Calculated properties

(001) monoclinic tin thiohypodiphosphate surface [#14], outermost layer S, subsurface Sn by DFT-r2SCAN -> change in distance of the outermost S atoms from the slab midplane on relaxation 0.08 Å
Sc3MgRu2 [P4/mmm], (101) surface, ending in Ru over Sc by DFT-r2SCAN -> change in distance of the outermost Ru atoms from the slab midplane on relaxation -0.42 Å
Co2AlB2 [Cmmm], (110) surface, ending in Co over B by DFT-r2SCAN -> change in distance of the outermost Co atoms from the slab midplane on relaxation -0.20 Å
Sb3AsS6 [Pmc21], (010) surface, ending in S over As, S, S and Sb by r²SCAN+rVV10 -> change in distance of the outermost S atoms from the slab midplane on relaxation 0.17 Å
(0001) hexagonal Ba3MnN3 surface [#176], outermost layer Ba3MnN3, subsurface Ba3MnN3 by DFT-r2SCAN -> change in distance of the outermost Ba atoms from the slab midplane on relaxation 0.00 Å, change in distance of the outermost Mn atoms from the slab midplane on relaxation -0.17 Å, change in distance of the outermost N atoms from the slab midplane on relaxation -0.13 Å
LiGe [I41/a], (100) surface, ending in Li over Ge, Li and Ge by DFT-r2SCAN -> change in distance of the outermost Li atoms from the slab midplane on relaxation -0.11 Å
ZnIn2Se4 [I-4], (110) surface, ending in half a plane of ZnIn over Se by r²SCAN+rVV10 -> change in distance of the outermost In atoms from the slab midplane on relaxation -0.30 Å, change in distance of the outermost Zn atoms from the slab midplane on relaxation -0.97 Å
CsIO3 [R3m], (11-20) surface, ending in O over CsIO by DFT-r2SCAN -> change in distance of the outermost O atoms from the slab midplane on relaxation -0.23 Å
(100) monoclinic Ca4GeN4 surface [#14], outermost layer Ca, subsurface N by DFT-r2SCAN -> change in distance of the outermost Ca atoms from the slab midplane on relaxation -0.02 Å
(110) magnesium aluminate spinel surface, outermost layer half a layer of Al, subsurface O by DFT-r2SCAN -> change in distance of the outermost Al atoms from the slab midplane on relaxation -0.35 Å
YIrSi3 [I4mm], (100) surface, ending in YIrSi3 over YIrSi3 by DFT-r2SCAN -> change in distance of the outermost Y atoms from the slab midplane on relaxation -0.26 Å, change in distance of the outermost Si atoms from the slab midplane on relaxation 0.08 Å, change in distance of the outermost Ir atoms from the slab midplane on relaxation -0.07 Å
Mg3Nb2O8 [Cmce], (110) surface, ending in O over half a plane of O and MgNbO by DFT-r2SCAN -> change in distance of the outermost O atoms from the slab midplane on relaxation 0.27 Å
(100) monoclinic Sr2Mn3(HPO4)2(PO4)2 surface [#14], outermost layer O, subsurface Sr by r²SCAN+U -> change in distance of the outermost O atoms from the slab midplane on relaxation 0.17 Å
(100) cubic iron(III) fluoride surface [#221], outermost layer half a layer of F, subsurface FeF2 by r²SCAN+U -> change in distance of the outermost F atoms from the slab midplane on relaxation 0.03 Å
tongbaite (chrome carbide), (101) surface, outermost layer C, subsurface Cr, Cr and CrC by DFT-r2SCAN -> change in distance of the outermost C atoms from the slab midplane on relaxation -0.46 Å
(001) tetragonal CaCuF4 surface [#140], outermost layer half a layer of Cu, subsurface 2 F by DFT-r2SCAN -> change in distance of the outermost Cu atoms from the slab midplane on relaxation -0.95 Å
TaNiGe [Pnma], (210) surface, ending in Ge over Ta by DFT-r2SCAN -> change in distance of the outermost Ge atoms from the slab midplane on relaxation 0.07 Å
(010) monoclinic Ir3Si5 surface [#14], outermost layer half a layer of Ir2Si2, subsurface Si, 2 Ir, Si, Si, 2 Si, 2 Ir, Si, Si, Ir, 2 Si, 2 Si, Ir, Si, Si, 2 Ir, 2 Si, Si, Si, 2 Ir, Si, Ir2Si2 and Si by DFT-r2SCAN -> change in distance of the outermost Ir atoms from the slab midplane on relaxation -0.16 Å, change in distance of the outermost Si atoms from the slab midplane on relaxation -0.26 Å
(101) orthorhombic TmPtSi surface [#62], outermost layer Tm2PtSi, subsurface Pt by DFT-r2SCAN -> change in distance of the outermost Si atoms from the slab midplane on relaxation -0.08 Å, change in distance of the outermost Pt atoms from the slab midplane on relaxation -0.35 Å, change in distance of the outermost Tm atoms from the slab midplane on relaxation -0.06 Å
(111) Heusler Co2NbSn surface, outermost layer half a layer of Nb, subsurface Co by DFT-r2SCAN -> change in distance of the outermost Nb atoms from the slab midplane on relaxation -0.28 Å
(100) monoclinic Na2O2·8H2O surface [#15], outermost layer H, subsurface O by r²SCAN+rVV10 -> change in distance of the outermost H atoms from the slab midplane on relaxation -0.23 Å
(0001) trigonal BaCaAg2As2 surface [#164], outermost layer half a layer of Ba, subsurface As by r²SCAN+rVV10 (remark: The ionisation energy lies outside the usual range, so it may be wrong) -> change in distance of the outermost Ba atoms from the slab midplane on relaxation -0.39 Å
(01-12) rhombohedral yttrium oxyfluoride surface, outermost layer OF, subsurface Y by DFT-r2SCAN -> change in distance of the outermost F atoms from the slab midplane on relaxation 0.12 Å, change in distance of the outermost O atoms from the slab midplane on relaxation -0.09 Å
(101) tetragonal BaMn2Bi2 surface [#139], outermost layer half a layer of Ba, subsurface Mn by r²SCAN+rVV10 -> change in distance of the outermost Ba atoms from the slab midplane on relaxation -0.44 Å